Task: estimate the r²SCAN + T-matrix and Boltzmann transport result for a Cu_C center in 4H-SiC (4H polytype, quasi-cubic C site, charge q = 0, spin moment 3 μB, defect density 1 × 10²⁰ cm⁻³, orientational average) (remark: this method missed its lab check; leaves out scattering by the defect's spin or reorientation).
Answer: κL reduction at 300 K 60 % and thermal resistivity increment ΔW (300 K) 3.5 m K/kW